Simulation summary

| formula | symmetry | method | remark | magnetic moment per atom [Bohr magnetons per atom] |
|---|---|---|---|---|
| CeRhGe3 | I4mm | r2SCAN meta-GGA | the magnetic order is undecided | 0.00 |
| Si2Te | P-1 | r²SCAN+D4 | - | 0.00 |
| Sc4As3S | Cmmm | r²SCAN+rVV10 | - | 0.00 |
| LiInCr4S8 | F-43m | r2SCAN meta-GGA | - | 0.86 |
| ScTi3N4 | C2/m | r2SCAN meta-GGA | - | 0.00 |
| Lu3S4 | I4/mmm | r2SCAN meta-GGA | - | 0.00 |
| BaC4O4 | I4/mcm | r2SCAN meta-GGA | - | 0.00 |
| AgBiS2 | R-3m | r²SCAN+D4 | - | 0.00 |